First-principles data

Rh6Ir2Zn (#12) | r2SCAN | states at the Fermi level per eV per atom of its element (Rh 4d) 1.24 | states at the Fermi level per eV per atom of its element (Ir 5d) 1.26 | states at the Fermi level per eV per atom of its element (Zn 3d) 0.033